Calculations on potassium tribromide in Pnnm with HSE06 hybrid DFT yield a theoretical band gap Eg of 3.24 eV.
With r2SCAN meta-GGA, we obtain for TbKGeS₄ in P2₁ a ferroelectric double-well depth of 11.8 meV/atom.
With r²SCAN+D4, we obtain for TiGeTe4 in Cmc21 a total magnetic moment per atom of 0.00 μB/atom.
With r2SCAN meta-GGA, we obtain for V₂ScCs₃O₈ in P3̄m1 a formation energy from the elements of -2.76 eV per atom.